compound, case, theory, remark, result
amorphous InGaZnO4, "Zn atom (bonded to 4 O at 1.86 to 2.12 Å), defect-free, quenched sample 1", r²SCAN, such values missed their lab check; a learned potential made the glass, ⁶⁷Zn quadrupolar coupling constant C_Q -26.6 MHz; quadrupole asymmetry parameter η 0.80
amorphous In-Zn oxide (In:Zn = 1:3), "Zn atom (bonded to 5 O; 3.33 Å from the defect) at interstitial H (charge -1; as a hydroxyl; nearest metals Zn at 2.3 Å, Zn at 2.4 Å, Zn at 2.5 Å, Zn at 2.7 Å and Zn at 2.9 Å)", LAK on r2SCAN geometries, "such values missed their lab check; a learned potential made the glass; it may ionize in a larger cell; metals trap two of the electrons, and in HSE06 such forms are almost never as stable as charge +1; includes a lasting rearrangement of the glass", ⁶⁷Zn quadrupolar coupling constant C_Q 27.4 MHz
non-crystalline In–Ga–Zn oxide with [In]:[Ga]:[Zn] = 2:1:1, "Zn atom (bonded to 4 O; 3.26 Å from the defect) at interstitial H (charge -1; as a hydroxyl; nearest metals In at 2.6 Å, Zn at 2.6 Å, In at 2.6 Å, In at 2.6 Å and Zn at 2.7 Å)", r²SCAN, "such values missed their lab check; a learned potential made the glass; it may ionize in a larger cell; metals trap two of the electrons, and in HSE06 such forms are almost never as stable as charge +1", ⁶⁷Zn quadrupolar coupling constant C_Q -23.0 MHz; quadrupole asymmetry parameter η 0.39
amorphous GaZnO_x (Ga/Zn = 1/1), "Zn atom (neighbours O at 1.94, 1.95 and 2.03 Å; H at 1.61 Å; nearest metal Ga at 3.05 Å; 1.61 Å from the defect) at an O vacancy holding one H (charge +1; as H on metal; the missing O was bonded to 2 Ga and 1 Zn; nearest metals Zn at 1.9 Å, Ga at 2.1 Å, Ga at 2.2 Å, Ga at 3.2 Å and Zn at 3.2 Å)", r²SCAN, such values missed their lab check; a learned potential made the glass, ⁶⁷Zn quadrupolar coupling constant C_Q -17.4 MHz; quadrupole asymmetry parameter η 0.82